1. Na3Ca3AsSb2 (P-62m): DFT (PBEsol) (remark: doubtful) ε(0) 19.1
2. iron disilicide (FeSi2) (P4/mmm, tetragonal), uniaxial strain ε = +2% along [001]: rVV10 computed band gap E_g 0.00 eV; vs measured: unstrained FeSi2 (β, Cmce): band gap = 0.86 eV (quasidirect)
3. Li2HgBr2I2 (P1, triclinic): HSE03+SOC computed band gap E_g 2.84 eV
4. BaTiIrIn (F-43m, cubic): N12 (remark: doubtful: the cell is unstable against strain in DFT) elastic stiffness c11 109.5 GPa, elastic stiffness c12 80.06 GPa, elastic stiffness c44 -155.7 GPa